Computed values

γ-TiCu [P4/nmm] (-3% biaxial strain parallel to (110)) was studied in SevenNet-l3i5 (machine-learned potential), where its lowest optical phonon at the zone centre (negative if imaginary) equals 139.7 cm⁻¹. Within r²SCAN, L12 TiRh3 (+1.5% uniaxial deformation along [001]) is found to have a lowest optical phonon at the zone centre (negative if imaginary) of 162.8 cm⁻¹. half-Heusler MgPtSb [F-43m] (+1% biaxial strain in the (110) plane) was studied in GGA-PBEsol, where its lowest optical phonon at the zone centre (negative if imaginary) equals 131.4 cm⁻¹. Within GGA-PBEsol, MnCu4In [F-43m] (+3% strain along [110], no Poisson relaxation) is found to have a lowest optical phonon at the zone centre (negative if imaginary) of 74.16 cm⁻¹. In3AlPSb3 [P3m1] was studied in GGA-PBEsol (remark: metallic, and in good metals electrons carry most of the heat; the lattice part leaves out scattering by electrons, so may be too high), where its lowest optical phonon at the zone centre (negative if imaginary) equals 25.99 cm⁻¹, its mean lattice thermal conductivity at 300 K equals 4.923 W/(m K), its lattice thermal conductivity across the c axis at 300 K equals 5.401 W/(m K), its lattice thermal conductivity along the c axis at 300 K equals 3.966 W/(m K) and its mean lattice thermal conductivity at 300 K with a single isotope of each element equals 4.935 W/(m K). TaAg2Cu3 [P4mm] was studied in EAM (force field) (remark: doubtful: it relaxed to a cell whose proportions differ from the given one's by over 8%), where its lowest optical phonon at the zone centre (negative if imaginary) equals 59.32 cm⁻¹. Heusler MnRh2Al was studied in GGA-PBEsol, where its lowest optical phonon at the zone centre (negative if imaginary) equals 198.6 cm⁻¹. Within r²SCAN, SbGa2NAs2 [Imm2] is found to have a lowest optical phonon at the zone centre (negative if imaginary) of -65.05 cm⁻¹. Within MACE-MPA-0 (machine-learned potential), Heusler Co2MnGa [Fm-3m] (+1.6% strain along [110], no Poisson relaxation) is found to have a lowest optical phonon at the zone centre (negative if imaginary) of 195.3 cm⁻¹. Within HSE, PtS [P42/mmc] (-1% uniaxial strain along [100]) is found to have a lowest optical phonon at the zone centre (negative if imaginary) of 112.7 cm⁻¹. CdY2Ag [P4/mmm] (+2.4% biaxial strain in the (001) plane) was studied in GGA-PBEsol (remark: doubtful: differences from other cells or methods may come from unequal k-meshes, smearings or other settings), where its lowest optical phonon at the zone centre (negative if imaginary) equals 73.94 cm⁻¹. TlAlS2 [I4/mcm] was studied in HSE, where its lowest optical phonon at the zone centre (negative if imaginary) equals -63.63 cm⁻¹. monoclinic zirconium molybdate [C2/c] (-1.6% uniaxial deformation along [010]) was studied in r²SCAN, where its lowest optical phonon at the zone centre (negative if imaginary) equals 64.73 cm⁻¹, its mean electronic relative permittivity equals 4.602 and its long-wavelength refractive index (mean over directions) equals 2.145. NaInPbO4 [I-4] was studied in GGA-PBEsol, where its lowest optical phonon at the zone centre (negative if imaginary) equals 116.6 cm⁻¹. Within GFN1-xTB (tight binding), Pd7Au [Fm-3m] is found to have a lowest optical phonon at the zone centre (negative if imaginary) of 82.55 cm⁻¹. wurtzite zinc oxide (-2% biaxial strain parallel to (10-10)) was studied in DFT-LDA, where its lowest optical phonon at the zone centre (negative if imaginary) equals 81.24 cm⁻¹. Within GGA-PBEsol, TiCd2 [P6/mmm] is found to have a lowest optical phonon at the zone centre (negative if imaginary) of 42.93 cm⁻¹. Within PET-MAD-S 1.6 (machine-learned potential), Ta5Al [Cmmm] is found to have a lowest optical phonon at the zone centre (negative if imaginary) of 61.09 cm⁻¹. Within GGA-PBEsol, YAlTe2 [Pm] is found to have a lowest optical phonon at the zone centre (negative if imaginary) of 16.34 cm⁻¹. Within GGA-PBEsol, Y6P3TeS2 [C2/m] is found to have a lowest optical phonon at the zone centre (negative if imaginary) of 93.69 cm⁻¹. Within GGA-PBEsol, ordered CdS0.2Te0.8 [I-4m2] is found to have a lowest optical phonon at the zone centre (negative if imaginary) of 29.11 cm⁻¹, a mean lattice thermal conductivity at 300 K of 3.683 W/(m K), a lattice thermal conductivity across the c axis at 300 K of 4.077 W/(m K) and a mean lattice thermal conductivity at 300 K with a single isotope of each element of 3.729 W/(m K). RhCu2Mg3 [P4/mmm] was studied in MACE-MPA-0 (machine-learned potential), where its lowest optical phonon at the zone centre (negative if imaginary) equals 97.82 cm⁻¹. Lu3GeSe2 [Immm] (on the lattice of Sc3GeSe2) was studied in HSE, where its lowest optical phonon at the zone centre (negative if imaginary) equals 75.39 cm⁻¹. eta-AuSn4 [Ccce] (+1.6% biaxial strain in the (001) plane) was studied in HSE, where its lowest optical phonon at the zone centre (negative if imaginary) equals 33.63 cm⁻¹. Within GGA-PBEsol, Ta6PtSn [Pm-3] is found to have a lowest optical phonon at the zone centre (negative if imaginary) of 52.55 cm⁻¹. SrThF6 [R-3] was studied in HSE, where its lowest optical phonon at the zone centre (negative if imaginary) equals 35.45 cm⁻¹. YInSc2Te2 [P4mm] (-0.8% biaxial strain parallel to (001)) was studied in PET-OMat-S (machine-learned potential), where its lowest optical phonon at the zone centre (negative if imaginary) equals 28.34 cm⁻¹. AgC2N3 [Pnma] (-1% biaxial strain in the (001) plane) was studied in r²SCAN, where its lowest optical phonon at the zone centre (negative if imaginary) equals -44.94 cm⁻¹, its mean electronic relative permittivity equals 3.458 and its long-wavelength refractive index (mean over directions) equals 1.859. ZrBiSe [Immm] (using the ZrSbSe cell parameters) was studied in r²SCAN, where its lowest optical phonon at the zone centre (negative if imaginary) equals 45.49 cm⁻¹. AlGaSSe2 [R3m] was studied in r2SCAN+D3(BJ), where its lowest optical phonon at the zone centre (negative if imaginary) equals 45.39 cm⁻¹. Within SOGGA, LaAgMgAl4 [P4/mmm] (using the LaAgMgIn4 cell parameters) is found to have a lowest optical phonon at the zone centre (negative if imaginary) of 66.39 cm⁻¹. Within r²SCAN, ordered Rb0.5Li0.5Br [Immm] (-0.75% uniaxial deformation along [100]) is found to have a lowest optical phonon at the zone centre (negative if imaginary) of 26.37 cm⁻¹, a mean electronic relative permittivity of 2.608 and a long-wavelength refractive index (mean over directions) of 1.615.